DFT results

t-phase HfO₂ (space group P42/nmc) with 6.25 cation% Ba and 6.25 cation% Mo, stress-free, one quasi-random Hf28Ba2Mo2O64 cell; HSE06 on r2SCAN+rVV10 geometries (remark: not checked against measurements; the tetragonal cell is distorted, and is tetragonal only on average); highest occupied level relative to that of the polar Pca2_1 phase, aligned at the anions: -0.14 eV; E_CBM − E_CBM(polar Pca21 phase), aligned at the anions: 0.32 eV
P42/nmc Hf₀.₅Zr₀.₅O₂ containing 6.25 cation% La, compensating O vacancies on 1.56% and further uncompensated O vacancies on 3.12% of the O sites, stress-free, one quasi-random Hf15Zr15La2O61 cell; HSE06 on r2SCAN+rVV10 geometries (remark: not checked against measurements; the tetragonal cell is distorted, and is tetragonal only on average); highest occupied level relative to that of the polar Pca2_1 phase, aligned at the anions: -0.45 eV; E_CBM − E_CBM(polar Pca21 phase), aligned at the anions: 0.50 eV